First-principles data

[DFT (PBEsol)] Sb2O3 (P21/c): average electronic part of the relative permittivity = 5.637, isotropically averaged refractive index n(λ → ∞) = 2.374; vs measured: Sb2O3 (valentinite): refractive index 2.35 (at 589 nm, anisotropic crystal)